apatite-type Ba5Mn3O12F, (10-11) surface, outermost layer a half layer of O, subsurface Ba, a half layer of O and O, from the bulk band edges; r2SCAN+U; ionization potential: 4.6 eV
monoclinic La2CrO6 (C2/c), (20-1) surface, outermost layer 2 O, subsurface O, from the bulk band edges; r2SCAN; ionization potential: 6.7 eV